{"compound": "BN", "space_group": "F-43m", "system": "As on N's site at the perfect screw dislocation, Burgers vector 1/2⟨110⟩, line along ⟨110⟩, lowest core structure found, one defect per 10.2 Å of line", "method": "HSE06 on r2SCAN geometries", "remark": "the same calculation in r2SCAN missed its lab check in Si", "binding energy to the dislocation (positive if they attract, charge 0) [eV]": 1.18}
{"compound": "amorphous Ga-Zn oxide (Ga:Zn = 1:1)", "system": "O atom (bonded to 2 Ga and 1 Zn; 3.90 Å from the defect) at interstitial H (charge -1; as H on metal; nearest metals Zn at 1.7 Å, Zn at 1.7 Å, Zn at 2.8 Å, Zn at 3.1 Å and Ga at 3.2 Å)", "method": "r²SCAN", "remark": "not checked against measurements; a learned potential made the glass; usually not the lowest form at this charge; without the cell's charged background, about 0.2 eV higher per unit of positive charge; with the core hole its sign may differ", "initial-state O 1s binding-energy shift (relative to its element's mean in the defect-free film) [eV]": 0.20, "initial-state O 1s binding-energy shift (relative to the same atom without the defect) [eV]": -0.01}
{"compound": "single In adatom at a close-packed step of Au(100)", "method": "transition-state theory on r2SCAN+rVV10", "remark": "this method missed its lab check on barriers", "rate per path of descending the step by a hop (25 °C) [s⁻¹]": 2500, "rate per path of descending the step by a hop (100 °C) [s⁻¹]": 160000, "rate per path of descending the step by a hop (250 °C) [s⁻¹]": 1.8e+07, "rate per path of descending the step by a hop (400 °C) [s⁻¹]": 2.6e+08}
{"compound": "monoclinic HfO₂", "space_group": "No. 14", "system": "Y-Mg pair (Y_Hf–Mg_Hf), lowest-energy configuration for each charge state", "method": "HSE06", "remark": "the pair may not be bound; not checked against measurements", "lowest principal value of the elastic dipole (positive if it expands the crystal) (charge -3, Fermi level at the valence band top) [eV]": 6.2, "middle principal value of the elastic dipole (positive if it expands the crystal) (charge -3, Fermi level at the valence band top) [eV]": 7.9, "highest principal value of the elastic dipole (positive if it expands the crystal) (charge -3, Fermi level at the valence band top) [eV]": 22.1}
{"compound": "MgZn₇Se₈", "space_group": "No. 216", "system": "Na substituting for Mg (Na_Mg), chemically ordered alloy", "method": "r2SCAN with HSE06 band edges + a polaron self-interaction correction", "remark": "may be too deep; the host's gap may be too narrow; this method missed its lab check", "transition level above valence band (0/-1) [eV]": 0.55, "transition level below conduction band (0/-1) [eV]": 1.95}
{"compound": "clean AlN(0001)-(2×2) with Al adatoms", "system": "reaction AlCl3(g) → AlCl2* + Cl* (dissociative adsorption; AlCl2 goes to the Al adatom and Cl to the Al rest atom) at an adatom and the nearest rest atom (bare Al and bare Al), periodic surface cell, 1.00 nm²", "method": "r2SCAN+rVV10", "remark": "not checked against measurements", "adsorption energy before reaction (negative if bound) [eV]": -3.25}
{"compound": "α-Al2O3", "space_group": "R-3c", "system": "Hf on Al's site next to Zn on Al's site, in its lowest form at each charge", "method": "HSE06", "remark": "not checked against measurements", "relaxation volume (charge 0) [Å³]": 15.7, "slope of the formation energy with tensile biaxial strain in the (001) plane (charge 0) [meV/%]": -444, "slope of the formation energy with tensile strain under uniaxial stress along [100] (charge 0) [meV/%]": -156}
{"compound": "hexagonal La₂O₃", "space_group": "No. 164", "system": "Ge substituting for La (Ge_La), spin state with total moment 0 μB for defect charge -1 and 1 μB for defect charge -2", "method": "DD-r2SCAN", "remark": "one charge is never the lowest (negative U); from an extrapolated curve; such values missed their lab check", "relaxation energy (charge -2, from the geometry of charge -1) [eV]": 2.16}
{"compound": "Ge dangling bond back-bonded to three Ge atoms near the Al₂O₃/Ge(001) interface", "system": "0.6 Å into the Ge from interface 2, the lower (001) face of Ge against Al2O3, total charge 0, reaction: among the atoms of Ge• + HCl, a step that breaks O-Al, Al-Cl, O-H and Al-Cl and forms Ge-Cl, Ge-H and Al-O", "method": "RPBE", "remark": "one path at one site in one model; not checked against measurements", "energy of the initial state relative to the neutral dangling bond alone and HCl in the gas [eV]": -0.27, "energy of the final state relative to the neutral dangling bond alone and HCl in the gas [eV]": 1.69}
{"compound": "HCOOH* → CHOH* + O* on Ir(111) with 2.5 nm⁻² of preadsorbed N,N'-dimethylacetamidinate", "system": "1.61 nm² cell, Me-amd: N,N'-dimethylacetamidinate", "method": "RPBE//rev-vdW-DF2", "remark": "not checked against measurements", "reaction energy (each species adsorbed separately) [eV]": 0.92}
{"compound": "ZrO2", "space_group": "P42/nmc", "system": "Gd on Zr's site", "method": "DD-RSH-CAM", "remark": "this method missed its lab check; 4f levels left out", "transition level above valence band (+1/-1) [eV]": 2.14, "transition level below conduction band (+1/-1) [eV]": 4.49}
{"compound": "antiferrodistortive SrTiO₃", "system": "Co substituting for Ti (Co_Ti), charge +1, spin 1, about C1 symmetry, nucleus: O with 1 Ti at 1.88 Å, 1 Co at 1.99 Å and 3 Sr at 2.68 to 2.77 Å, 1.99 Å from the atom with the most spin", "method": "HSE06", "remark": "a lower, rearranged state exists; some of the distortion may be the host's own", "isotropic ¹⁷O hyperfine coupling a [MHz]": -6.51, "axial ¹⁷O hyperfine coupling b (A∥ = a + 2b) [MHz]": 0.53, "quadrupole coupling eQVzz/h of ¹⁷O [MHz]": -4.82, "field-gradient asymmetry η": 0.03, "net spin on the atom (in its Voronoi cell) [electrons]": -0.019, "net s spin on the atom (in its PAW sphere) [electrons]": 0.001}
{"compound": "decomposition of Si₂H₆* to SiH₃SiH₂* + H* over silicon-terminated tetragonal MoSi₂(112) with preadsorbed iodine (5.6 atoms/nm²)", "system": "cell cross-section 1.24 nm^2", "method": "harmonic transition-state theory on optB88-vdW//rev-vdW-DF2", "remark": "the same calculation in rev-vdW-DF2 missed its lab check on clean surfaces' barriers; the barrier may be far too high, as the path may not begin at the reactant's lowest pose; the surface itself rearranges; the layer rearranges into a higher form than its reference, and a lower one may exist; the search may have missed a lower arrangement of the layer", "log10 of the reaction probability per collision from the gas (300 °C, if the layer doesn't block it)": -8.6}
{"compound": "cleavage of the Si–N bond of the silicon nitride cluster model Si(NH₂)₂(OH)-NHSiH₃ by H₃PO₄ in aqueous solution", "system": "2 additional explicit H₂O, etchant at 1 mol L⁻¹, associative reaction path", "method": "LC-ωPBE-D3(BJ)/SMD//B3LYP-D4", "remark": "this method missed its lab check; probably overstates the barrier, as another protonated group would leave first; another path, with a much lower barrier, may be taken instead; ωB97M-V's Si-N barriers are far below those from measured etch rates", "Gibbs energy barrier at 25 °C (largest rise from the reactants or any minimum reached first) [kJ/mol]": 38.2, "log10 of the Eyring rate per bond in s⁻¹ (25 °C, 1 mol/L of etchant)": 6.1}
{"compound": "the aqueous cleavage of the Ti-O bond of TiF3-OTi(OH)3 (a cluster model of TiO2) by water", "system": "3 further explicit waters, in pure water, hydrolysis", "method": "PBE0-D3(BJ)/SMD//B3LYP-D4", "remark": "this method missed its lab check; the metal has fewer neighbors than in many solids, so may react far more easily than its film; the metal may hold too few waters; ωB97M-V's barriers on metals are below measured ones; forms with a further bridge, which can be much lower, were left out", "Gibbs energy barrier at 25 °C (largest rise from the reactants or any minimum reached first) [kJ/mol]": 46.1, "log10 of the Eyring rate per bond in s⁻¹ (25 °C, in pure water)": 4.7}
{"compound": "diamond-cubic Ge", "space_group": "Fd-3m", "system": "As on Ge's site next to a vacancy of Ge, at the measured lattice, charge -2, spin 1/2, about Cs symmetry, nucleus: Ge with 3 Ge at 2.48 to 2.53 Å, with the most spin, mean of 2 alike", "method": "PBEsol on HSE06 geometries", "remark": "probably depends on the cell's size; sensitive to the k-mesh; the isotropic part lacks core polarization", "isotropic ⁷³Ge hyperfine coupling a [MHz]": -119, "axial ⁷³Ge hyperfine coupling b (A∥ = a + 2b) [MHz]": -4.20}